Simulation summary

Compound, Symmetry, System, experimental value, Functional, Remark, Result
In3S4, Fd-3m, spin-orbit: if heavy, -, DFT-r2SCAN, -, "logarithmic average phonon frequency ω_log in r2SCAN, including any spin-orbit correction 9.9 meV; r2SCAN London penetration depth λL in the clean limit, including any SOC correction 87 nm; ξ0 (clean limit, r2SCAN + any SOC correction) 22 nm; relative spread of the superconducting gap over the Fermi surface (r2SCAN, with any SOC correction) 40 %; electron–phonon coupling constant times mean square phonon energy (r2SCAN, including any spin–orbit correction) 366 meV²"
tetragonal MoAl5GaBa4O16 (101) surface, I-4m2, -, -, DFT-PBEsol, may be polar, surface energy σ 1.0 J/m^2
NbSbO5, C2, temperature: 300, -, "Boltzmann equation in PET-MAD, on a structure that the potential relaxed and DFT didn't", -, "isotropic average of the lattice thermal conductivity κl at room temperature from MLP-based BTE calculations 10.67 W/mK; BTE-calculated κ_latt in the direction of easiest heat flow at room temperature (ML interatomic potential) 12.62 W/mK; LTC in the most thermally resistive direction at room temperature from the phonon Boltzmann equation with MLIP force constants 8.33 W/mK; lattice thermal conductivity anisotropy ratio κ_max/κ_min at room temperature (BTE, machine-learned potential) 1.52; orientation-averaged phonon thermal conductivity at room temperature excluding phonon-isotope scattering (BTE with MLIP force constants) 10.69 W/mK; mode-averaged relative phonon linewidth ⟨Γ/ω⟩ (MLFF + BTE, 300 K) 1.30 %"
rock-salt dysprosium monobismuthide, -, -, -, DFT-r2SCAN, -, "r2SCAN plasma frequency 2.26 eV; electron-phonon resistivity at 77 K in the Ziman approximation 4.78 μΩ-cm; Drude momentum relaxation time at room temperature calculated with r²SCAN 38.9 fs; temperature coefficient of resistivity (TCR) due to electron-phonon scattering at room temperature, calculated with r2SCAN 0.347 % per K; ratio of the largest to the smallest principal resistivity calculated with r2SCAN 1.00; phonon-limited resistivity at room temperature along the most conductive direction (r2SCAN) 24.51 μΩ-cm"
trigonal Al2GaCu3O6, P-3m1, -, -, a fit to the RPA's screening (on r2SCAN's bands), -, range-separation parameter μ 1.40 Å⁻¹
hexagonal lanthanum monotelluride, P-6m2, -, "LaTe (Fm-3m): formation enthalpy -279.2 kJ/mol (298 K, Knudsen effusion mass spectrometry)", DFT-r2SCAN, -, E_f -1.8 eV atom⁻¹
TiNbB4, Immm, -, -, DFT-r2SCAN, -, room-temperature resistivity 6 μΩ-cm
Sc5MgRe4, P4/mmm, -, -, DFT-PBEsol, -, rigidity modulus 30 GPa; E 82 GPa